First-principles data

- surface reaction Mo(CH$_{2}$CHCH$_{2}$)$_{4}$(ads) + H(ads) → Mo(CH$_{2}$CHCH$_{2}$)$_{3}$(ads) + CH$_{3}$CHCH$_{2}$(ads) on Mo(110) bearing 11.4 preadsorbed H per nm², surface cell area 1.75 nm²: r²SCAN+rVV10//rev-vdW-DF2 (remark: the same calculation in rev-vdW-DF2 missed its lab check on clean surfaces' barriers; the barrier may be too high, as the path starts above the reactants' lowest state; an earlier saddle may be higher) E$_{TS}$ − E$_{IS}$, with the reactants adsorbed separately as the initial state 2.54 eV
- reaction Ru(CH2CHCHCH2)(PhEt)* + O* → Ru(CH2CHCHCH)(PhEt)* + OH* on Ru(0001) precovered with 5.0 O per nm², 1.59 nm² cell, PhEt: ethylbenzene: r²SCAN+rVV10//rev-vdW-DF2 (remark: the same calculation in rev-vdW-DF2 missed its lab check on clean surfaces' barriers; a pose with a barely broken bond is lower; an adsorbed state may be short-lived) E$_{TS}$ − E$_{IS}$, with the reactants adsorbed separately as the initial state 1.64 eV
- *CH$_{3}$C(O)O + *O → *CH$_{2}$C(O)O + *OH on Ir(100): r²SCAN+rVV10//rev-vdW-DF2 (remark: the same calculation in rev-vdW-DF2 missed its lab check; the barrier may be too low, as DFT didn't follow the whole path; a lower minimum lies just before the saddle) E$_{TS}$ − E$_{IS}$, with the reactants adsorbed separately as the initial state 1.23 eV
- reaction AlH(CH$_{3}$)$_{2}$* + CuI* → AlH(CH$_{3}$)$_{2}$I* + Cu* on Al/Cu-terminated θ-CuAl$_{2}$(101): rev-vdW-DF2 (remark: this method missed its lab check) E$_{TS}$ − E$_{IS}$, with the reactants adsorbed separately as the initial state 0.56 eV
- the reaction Al(C2H5)3* + ZrF4* → Al(C2H5)3F* + ZrF3* on Al-terminated D023-ZrAl3(110): optB88-vdW//rev-vdW-DF2 (remark: the same calculation in rev-vdW-DF2 missed its lab check; the barrier may be too low, as DFT didn't follow the whole path) E$_{TS}$ − E$_{IS}$, with the reactants adsorbed separately as the initial state 1.39 eV
- reaction Si$_{3}$H$_{8}$* + I* → SiH$_{3}$SiH$_{2}$SiH$_{2}$* + HI* on Si-terminated tetragonal MoSi$_{2}$(112) precovered with 5.6 I per nm², surface cell area 1.24 nm²: r²SCAN+rVV10//rev-vdW-DF2 (remark: the same calculation in rev-vdW-DF2 missed its lab check on clean surfaces' barriers; the surface itself rearranges; the layer rearranges into a higher form than its reference, and a lower one may exist; the barrier may be far too high, as the path may not begin at the reactant's lowest pose; the search may have missed a lower arrangement of the layer) E$_{TS}$ − E$_{IS}$, with the reactants adsorbed separately as the initial state 1.50 eV, reverse activation energy relative to the separately adsorbed products 0.92 eV
- *CHCCHCHCHCC + *O → *CCCHCHCHCC + *OH on Rh(100): RPBE//rev-vdW-DF2 E$_{TS}$ − E$_{IS}$, with the reactants adsorbed separately as the initial state 1.34 eV